DFT results

Q: What does r2SCAN meta-GGA give for CuPS3 (P42/mnm) (treated as non-magnetic)?
A: The calculated density is 3.01 g/cm3 and the atomization energy per atom is 3.52 eV atom⁻¹.

Task: estimate the r2SCAN meta-GGA result for Ga7Ir8Ru8SiTi8 (F-43m).
Answer: G-modulus 107 GPa and elastic modulus (E) 281 GPa

Q: What does r2SCAN meta-GGA give for MgGa2S4 (magnesium thiogallate) (C2/c)?
A: The G-modulus is 29 GPa and the elastic modulus (E) is 71 GPa.

Q: What does r2SCAN meta-GGA give for Ge2La3Si (Cmcm)?
A: The formation enthalpy is -0.89 eV atom⁻¹.

Q: What does r2SCAN meta-GGA give for Th2Cu3Ag (P6/mmm)?
A: The calculated density is 10.44 g/cm3, the E_hull (compound itself excluded from the hull) is 39 meV atom⁻¹, the atomization energy per atom is 4.54 eV atom⁻¹ and the density of states at the Fermi level is 0.58 per eV per atom.

Q: What does r2SCAN meta-GGA give for Be10S13Zn3 (P63)?
A: The DOS effective mass of electrons mde is 2.19 m_e, the DOS effective mass md* for holes is 1.73 m_e, the minimum interband spacing to the next-higher band over near-edge electron states is 0.06 eV, the lightest principal electron mass is 0.71 m_e, the m*e along the heaviest axis is 0.79 m_e and the splitting between the spin-up and spin-down conduction band minima is 0.00 eV.

Task: estimate the r2SCAN+D4 result for SiS2 (P21/c).
Answer: G-modulus 11 GPa and elastic modulus (E) 26 GPa

Task: estimate the r2SCAN+rVV10 result for ordered Hg0.3125Cd0.6875P2 (P1).
Answer: atomic volume 23.1 Å^3/atom

Q: What does r2SCAN+rVV10 give for InCl (indium(I) chloride) (Pm-3m)?
A: The total magnetic moment per atom is 0.00 μ_B/atom.

Task: estimate the r2SCAN meta-GGA result for Hf6Ni16Ge7 (Fm-3m).
Answer: incompressibility 198 GPa

Q: What does r2SCAN meta-GGA give for C3MgN2Ti4 (C2/m)?
A: The G-modulus is 189 GPa and the elastic modulus (E) is 450 GPa.

Task: estimate the HSE06 hybrid DFT result for BrI12LiNi6 (R-3).
Answer: calculated min. direct gap 2.02 eV

Task: estimate the r2SCAN meta-GGA result for CrIn28Mg3N32 (P3m1).
Answer: atomic volume 15.2 Å^3/atom

Q: What does r2SCAN meta-GGA give for Co9Ga8Sn2 (P4/mmm)?
A: The atomic volume is 12.8 Å^3/atom.

Task: estimate the r2SCAN+U result for GeH6NiO6 (P21).
Answer: G-modulus 66 GPa and elastic modulus (E) 158 GPa

Q: What does r2SCAN meta-GGA give for the (100) face of Be3MgS6Zn2 (Pc)?
A: The surface energy per unit area is 0.51 J/m^2.

Q: What does r2SCAN+rVV10 give for beta-tin selenide (Cmcm)?
A: The energy cost of exfoliation per unit area (ΔE_exf) is 31.2 meV/Å^2 and the exfoliation energy excluding the vdW contribution is 14.0 meV/Å^2.

Task: estimate the r2SCAN meta-GGA result for the (001) face of CaPtSn2 (Immm).
Answer: electron work function 2.98 eV

Q: What does r2SCAN meta-GGA give for Cd2GaGe2InN6 (P1)?
A: The incompressibility is 164 GPa.

Q: What does r2SCAN+rVV10 give for AlInLa2O6 (Cmc21)?
A: The total magnetic moment per atom is 0.00 μ_B/atom.

Task: estimate the r2SCAN meta-GGA result for the (010) face of AuBi9Nb4O36W4 (Pm) (on: cation).
Answer: ΔE_ads(NH3) at a metal/metalloid cation site -1.72 eV

Q: What does r2SCAN meta-GGA give for Tl2BaLa2O7 (P42/mnm)?
A: The total magnetic moment per atom is 0.00 μ_B/atom.

Task: estimate the r2SCAN meta-GGA result for the (101) face of LiPd2ScTe2 (I-42d).
Answer: H2 adsorption energy ΔE_ads in the molecular state from r2SCAN -0.30 eV

Task: estimate the r2SCAN meta-GGA result for Th8Tc15Si16 (P-4m2) (no spin).
Answer: atomic volume 18.1 Å^3/atom